{"compound": "intermediate in the aqueous cleavage of the Si-O bond of Si(CH3)2F-OSiH3 (a cluster model of a low-k organosilicate) by OH⁻", "system": "3 further explicit waters, etchant at 1 mol/L, associative path; at this point: adduct", "method": "B3LYP-D4/C-PCM", "Si-O distance (bond to the leaving group) [Å]": 1.847}
{"compound": "gas-phase reaction SiH3(SiMe3) → SiH2 + SiHMe3", "method": "ωB97M-V", "magnitude of the transition state's imaginary frequency [cm-1]": 347, "Si-H distance in the transition state (breaking bond) [Å]": 1.615, "Si-Si distance in the transition state (breaking bond) [Å]": 2.432, "Si-H distance in the transition state (forming bond) [Å]": 1.772}
{"compound": "dissociative electron capture by gaseous C₂H₃Cl to give C₂H₃⁻ and atomic chlorine", "system": "parent molecule: chloroethylene", "method": "r2SCAN-D4//ωB97X-D3(BJ)", "remark": "not checked against measurements", "thermochemical threshold energy at 0 K [eV]": 3.45}
{"compound": "Si₃N₄(0001) (β phase, NH₂: 6.0 nm⁻², NH: 6.0 nm⁻²)", "system": "C atom (bonded to O and 2 C) of intact adsorbed hexafluoroacetylacetone (enol), adsorbed at an areal density of 0.67/nm²", "method": "HSE06 ΔSCF on r2SCAN+rVV10 geometries", "remark": "its lab check passed, but had no case like this; at best metastable, as a reacted form is lower", "core-level C 1s binding energy (from the vacuum level of the adsorbate-free surface, calibrated to one measured line) [eV]": 290.34}
{"compound": "oxidation of the Ge–Ge bond in the germanium cluster model GeF₃–GeH₃ by peracetic acid in aqueous solution", "system": "with 3 extra water molecules treated explicitly, 1 mol L⁻¹ etchant, oxidation via a multistep mechanism", "method": "ωB97M-V/C-PCM//B3LYP-D4", "remark": "this method missed its lab check; B3LYP-D4 and ωB97M-V disagree, so the saddle may be misplaced; ωB97M-V's barriers for Ge and SiGe are far above those from measured etch rates", "Gibbs energy barrier at 25 °C (largest rise from the reactants or any minimum reached first) [kJ/mol]": 79.1, "log10 of the Eyring rate per bond in s⁻¹ (25 °C, 1 mol/L of etchant)": -1.1}
{"compound": "Si(110), H-capped at every top Si atom, with Br in place of 4.8 H per nm²", "system": "removal of one surface atom as SiBr4(g), simulation cell with a 1.25 nm² cross-section parallel to the surface", "method": "HSE06//r2SCAN+rVV10", "remark": "not checked against measurements; an upper bound", "removal energy (at the easiest site found, with any ligands taken from the surface) [eV]": 5.31}
{"compound": "bare W(110) surface", "system": "reaction MoO2Cl2 → MoO2Cl* + Cl* at a full inhibitor layer of butylphosphonic acid (bound by BuPO3H2 → PC4H10O3* + ½ H2; 5.4 per nm²), surface cell area 1.48 nm², p = 10 Pa", "method": "transition-state theory on optB88-vdW//r2SCAN+rVV10", "remark": "not checked against measurements; a product has no bond to the surface, and might desorb; an inhibitor lifts off the surface, over an unknown barrier; from a constrained structure, not a true saddle; includes a rearrangement of the surface; the adsorbed precursor is ionized, so this holds only at about one per cell; the inhibitors move aside, over an unknown barrier; the product can fall back, so it assumes a further step that takes 1 s; the top may be a constrained point on the way into the layer; with estimated vibrations", "log10 of the net rate per site in s⁻¹, ignoring competing reactions (250 °C)": -8.3, "log10 of the net rate per site in s⁻¹, ignoring competing reactions (400 °C)": -9.6, "log10 of the net rate per site in s⁻¹, ignoring competing reactions (550 °C)": -10.4}
{"compound": "gas-phase dissociative ionization e⁻ + Ta(OEt) → Ta + OEt⁺ (rearranged) + 2 e⁻", "method": "r2SCAN-D4//ωB97X-D3(BJ)", "remark": "not checked against measurements; includes a large, rough spin-orbit shift; an atom's spin-orbit lowering may be too small", "thermochemical threshold energy at 0 K [eV]": 10.73}
{"compound": "silanol-terminated SiO₂ (α-cristobalite, (101) face) with 4.9 single ≡Si–OH sites per nm²", "system": "surface O atom (bonded to Si, and to V of the adsorbate; 0.4 Å below the adsorbate-free surface's top heavy atom) beside the adsorbed product of the step O-H* + VO(OiPr)3 → O-VO(OiPr)2* + iPrOH, adsorbed at an areal density of 0.61/nm²", "method": "r2SCAN+rVV10", "remark": "the product may have lower forms", "bond length O-Si [Å]": 1.62, "bond length O-V (to the adsorbate) [Å]": 1.77}
{"compound": "zinc-blende GaAs", "space_group": "F-43m", "system": "B on As's site, charge -2, no free-carrier scattering", "method": "PBEsol (partly with r2SCAN force constants) + T-matrix and Boltzmann transport", "remark": "the same calculation in r2SCAN missed its lab check on dopants that give free carriers; the defect's scattering is probably a little low", "threshold defect concentration (lowering the lattice thermal conductivity at 300 K by 10%) [cm⁻³]": 3e+19, "threshold defect concentration (lowering the lattice thermal conductivity at 300 K by 50%) [cm⁻³]": 5.2e+20}
{"compound": "one antimony atom on free-standing monolayer 1H-WS₂ with oxygen in place of one sulfur of the upper face", "system": "adsorption from the upper side, 81 sheet atoms per supercell", "method": "r2SCAN+rVV10", "highest filled level relative to the vacuum (on the atom's side) [eV]": -5.50, "lowest empty level relative to the vacuum (on the atom's side) [eV]": -4.04}
{"compound": "amorphous phase of InGaZnO₄ (270 K/ps quench)", "system": "Zn atom (bonded to 3 O and 1 H; to 4 O without the defect; 1.76 Å from the defect) at an O vacancy holding one H (charge +1; as H on metal; the missing O was bonded to 1 In and 3 Zn; nearest metals Zn at 1.9 Å, Zn at 1.9 Å, Zn at 2.3 Å, In at 2.4 Å and Ga at 3.6 Å)", "method": "HSE06 on r2SCAN geometries", "remark": "such values missed their lab check; a learned potential made the glass", "quadrupole coupling C_Q of ⁶⁷Zn [MHz]": 19.6}
{"compound": "gas-phase reaction [Ge(OtBu)2]2 → 2 Ge(OtBu)2", "method": "a collision-limit estimate on r2SCAN-D4//PBE0-D3(BJ)", "remark": "not checked against measurements", "log10 of an upper bound on the high-pressure rate constant in s⁻¹ (200 °C)": 9.7, "log10 of an upper bound on the high-pressure rate constant in s⁻¹ (300 °C)": 11.6, "log10 of an upper bound on the high-pressure rate constant in s⁻¹ (400 °C)": 13.0}
{"compound": "amorphous HfO2 with 6.7 OH per nm²", "system": "benzoic acid adsorbed, 1.19 nm² cell", "method": "HSE06-D3(BJ)//r2SCAN+rVV10", "remark": "not checked against measurements; one patch of a glass that a learned potential made", "molecular adsorption energy (negative if bound) [eV]": -1.84}
{"compound": "the reaction CH3OH* → CH2OH* + H* on Si-terminated TaSi2(10-12)", "method": "rev-vdW-DF2", "C-H distance in the transition state (breaking bond) [Å]": 1.68, "magnitude of the transition state's imaginary frequency (rigid slab) [cm-1]": 688, "net Bader charge on the adsorbate in the transition state [e]": -0.48, "zero-point correction to the forward barrier [eV]": -0.17}
{"compound": "dissociative electron capture by gaseous PtOCl to give PtO⁻ and atomic chlorine", "method": "CCSD(T)//ωB97X-D3(BJ)", "remark": "not checked against measurements; some of this molecule's thresholds have a large triples correction; a ground state's spin is unsure", "thermochemical threshold energy at 0 K [eV]": 1.10}
{"compound": "bare Cu(111) surface", "system": "reaction [C6H6N]* + Hf(MeCp)2Me(OMe) → Me* + [C6H6N]Hf(MeCp)2(OMe) (Hf(MeCp)2Me(OMe) = methoxo(methyl)bis(methylcyclopentadienyl)hafnium) at a full inhibitor layer of aniline (bound by aniline → C6H6N* + ½ H2; 5.4 per nm²), surface cell area 1.48 nm², p = 10 Pa", "method": "transition-state theory on r2SCAN+rVV10", "remark": "not checked against measurements; a surface atom is drawn up, over an unknown barrier; an inhibitor lifts off the surface, over an unknown barrier; from a constrained structure, not a true saddle; its electronic state is in doubt; with estimated vibrations", "Arrhenius activation energy of the reaction from the adsorbed state (250 °C) [eV]": 2.94, "log10 of the prefactor of the reaction from the adsorbed state in s⁻¹ (250 °C)": 11.6, "log10 of the rate constant of the reaction from the adsorbed state in s⁻¹ (250 °C)": -16.7, "log10 of the reaction probability per collision (250 °C)": -30.7}
{"compound": "CH₃OH(ads) on the mixed Ni–Si termination of NiSi(010) (unit cell edges b < a < c)", "method": "rev-vdW-DF2", "shortest bond from adsorbate O to surface Si [Å]": 1.89, "longest C-H bond length within the adsorbate [Å]": 1.10, "C-O bond length within the adsorbate [Å]": 1.46, "O-H bond length within the adsorbate [Å]": 1.02}
{"compound": "dinickel silicide(101) surface", "space_group": "Pnma, orthorhombic", "system": "outer planes as cut: Ni/Ni/Si/Ni at depths of 0.0/0.9/1.1/1.4 Å, axes: 5.0 × 3.7 × 7.0 Å", "method": "optB88-vdW//rev-vdW-DF2", "remark": "not checked against measurements", "work function [eV]": 4.89, "measured": "Ni2Si (Pnma): work function = 4.9 eV"}
{"compound": "fluorite-type platinum dialuminide", "system": "r2SCAN-relaxed structure", "method": "r2SCAN+SOC + Boltzmann transport with a constant mean free path", "remark": "the same calculation in r2SCAN missed its lab check", "apparent carrier density from the size of the mean Hall coefficient at 295 K [×10²² cm⁻³]": 11.2, "Hall mobility at 295 K per nm of mean free path [cm²/(V s)]": 0.650}
{"compound": "the gas-phase dissociative ionization e⁻ + ZnMeCl → ZnMe + Cl⁺ + 2 e⁻", "method": "CCSD(T)//ωB97X-D3(BJ)", "remark": "not checked against measurements", "thermochemical threshold energy at 0 K [eV]": 17.65}
{"compound": "the reaction Mo(acac)3(g) + 4 chd(g) → Mo(s) + 7/2 cyclo[CH2CH2CH2CH2CHCH](g) + 3 CH3CCC(CH3)O(g) + 3 CO(g)", "system": "acac: acetylacetonate, chd: 1,3-cyclohexadiene", "method": "r2SCAN+rVV10//rev-vdW-DF2", "remark": "this method missed its lab check, putting depositions too far uphill", "electronic reaction energy [eV]": 8.07, "reaction free energy with each gas at 1 bar (200 °C) [eV]": 3.72, "reaction free energy with each gas at 1 bar (300 °C) [eV]": 2.88, "reaction free energy with each gas at 1 bar (400 °C) [eV]": 2.04}
{"compound": "gaseous trimethylaluminium dimer (Al2Me6)", "system": "C atom (bonded to 3 H and 2 Al; one of 2 alike), isolated molecule", "method": "r2SCAN+rVV10", "shortest bond length C-H [Å]": 1.09, "longest bond length C-H [Å]": 1.10, "bond length C-Al [Å]": 2.13}
{"compound": "tungsten carbide", "space_group": "P6̄m2, hexagonal", "system": "freestanding 0.43-nm-thick (0001)-oriented thin film, 3-layer slab, W-terminated on both sides", "method": "RPBE on rescaled r2SCAN geometries", "remark": "this method missed its lab check on elements' work functions", "work function [eV]": 4.74}
{"compound": "polar orthorhombic (Pca21) ZrO₂ with Pb on 6.25% of the cation sites and compensating vacancies on 3.12% of the O sites", "system": "zero external stress, random alloy modelled by one Zr₃₀Pb₂O₆₂ SQS", "method": "GGA-PBEsol", "remark": "not checked against measurements", "lattice constant a [Å]": 5.288, "lattice constant b [Å]": 5.043, "lattice constant c [Å]": 5.109}
{"compound": "LuZn12", "space_group": "I4/mmm", "system": "r2SCAN structure", "method": "r2SCAN+SOC", "product ρλ of resistivity and mean free path (constant mean free path, along a) [×10⁻¹⁶ Ω m²]": 19.7, "product ρλ of resistivity and mean free path (constant mean free path, along c) [×10⁻¹⁶ Ω m²]": 11.0, "product ρλ of resistivity and mean free path (constant mean free path, from the conductivity's mean over directions) [×10⁻¹⁶ Ω m²]": 15.6}
{"compound": "a (001) superlattice of rock-salt MgO and CaO", "system": "2 and 2 cation planes in turn, stress-free, space group P4/nmm", "method": "r2SCAN+rVV10", "remark": "not checked against measurements", "share of O in the valence band edge": 0.99, "share of Ca in the conduction band edge": 0.97}
{"compound": "single gas-phase pair of neutral Cr and Sb atoms", "system": "lowest state found, referenced to the free atoms", "method": "scalar-relativistic LDA", "remark": "not checked against measurements", "interaction energy (1.3 Å apart) [eV]": 44.70, "interaction energy (1.4 Å apart) [eV]": 28.65, "interaction energy (1.5 Å apart) [eV]": 17.99, "interaction energy (1.6 Å apart) [eV]": 10.87, "interaction energy (1.8 Å apart) [eV]": 2.584, "interaction energy (2 Å apart) [eV]": -0.970}
{"compound": "hydroxylated α-Al₂O₃(0001) (15.3 bridging OH/nm²)", "system": "band of the O-H stretch of hydrogen-bonded OH bonded to two Al (7 modes per cell), cell covering 1.4 square nanometres", "method": "GGA-PBEsol", "remark": "not checked against measurements; rough, from few k-points", "infrared intensity (per cell, summed over both in-plane directions) [km/mol]": 4900}
{"compound": "4-layer stack of MoSi2N4 in AbBcBbA BcCaCcB AbBcBbA BcCaCcB stacking", "system": "site letters run upward through the stack, cations lowercase and anions uppercase", "method": "HSE06 on r2SCAN+rVV10 geometries", "remark": "not checked against measurements", "valence band maximum relative to the vacuum above (at Γ) [eV]": -5.713, "share of the valence band maximum on layer 1 from the bottom [%]": 10, "share of the valence band maximum on layer 2 from the bottom [%]": 10, "share of the valence band maximum on layer 3 from the bottom [%]": 74, "share of the valence band maximum on layer 4 from the bottom [%]": 5, "conduction band minimum relative to the vacuum above (at K) [eV]": -3.494}
{"compound": "HBr adsorbed on bare Ru(0001)", "system": "coverage 0.99 per nm², intact", "method": "r2SCAN+rVV10", "remark": "this method missed its lab check; at best metastable, as a reacted form is lower in r2SCAN+rVV10", "adsorption energy (negative if bound) [eV]": -0.59}
{"compound": "amorphous indium gallium zinc oxide with an atomic ratio of In:Ga:Zn = 3:1:1", "system": "In atom (bonded to 5 O; 3.81 Å from the defect) at an O vacancy (charge +2; the missing O was bonded to 2 In, 1 Ga and 1 Zn; nearest metals Zn at 2.1 Å, In at 2.4 Å, Ga at 2.5 Å, In at 2.7 Å and Zn at 3.3 Å)", "method": "r²SCAN", "remark": "not checked against measurements; a learned potential made the glass; includes a lasting rearrangement of the glass; without the cell's charged background, about 0.2 eV higher per unit of positive charge; with the core hole its sign may differ", "initial-state In 1s binding-energy shift (relative to its element's mean in the defect-free film) [eV]": 0.01, "initial-state In 1s binding-energy shift (relative to the same atom without the defect) [eV]": 0.04}